DFT results

r²SCAN, at 0 K, by one route predicts that orthorhombic KAlTiO₄ (space group Pnn2) has a spontaneous polarisation of 0.3 μC/cm2.
r²SCAN+rVV10, at 0 K, by one route gives tetragonal Ag₂InS₂I (space group I-4m2) a spontaneous polarisation of 0.0 μC/cm2.
r²SCAN+rVV10, at 0 K, by one route gives CaSn2F6 (space group P1) a spontaneous polarisation of 40.9 μC/cm2.
r²SCAN+rVV10, at 0 K, by one route gives triclinic Sb₂S₆O₂₁ (space group P-1) a spontaneous polarisation of 0.0 μC/cm2.
r²SCAN+rVV10, at 0 K, by one route gives monoclinic PbGe₅Te₆ (space group Cm) a spontaneous polarisation of 65.2 μC/cm2.
r²SCAN+D4, at 0 K, by one route gives orthorhombic TaO₂(OH) (space group Ima2) a spontaneous polarisation of 26.6 μC/cm2.
rev-vdW-DF2, at 0 K, by one route predicts that Ti3Sn4Ge2F24 (space group P21/c) has a spontaneous polarisation of 0.0 μC/cm2.
r²SCAN+D4, at 0 K, by one route predicts that tetragonal tungsten oxytetrachloride (space group I4) has a spontaneous polarisation of 27.1 μC/cm2.